Simulation summary

Formula, Symmetry, Theory, Volume [Å³/atom]
orthorhombic Rb2AgF4, Cmce, r2SCAN meta-GGA, 19.2
monoclinic ordered Mg0.75Zn0.25O, C2/m, r²SCANh, 9.3
MnTiO4, I41md, r²SCAN+U, 9.9
orthorhombic Y2Se3, Fddd, r2SCAN meta-GGA, 29.1
Sm2Mg7Bi2Sb5, P-3m1, r2SCAN meta-GGA, 28.0
Th(PO4)Cl, P21/c, r²SCAN+rVV10, 15.4
hexagonal Ba5Al5Sn, P-6m2, r2SCAN meta-GGA, 32.6
monoclinic PdCl3, C2/c, r²SCAN+rVV10, 22.0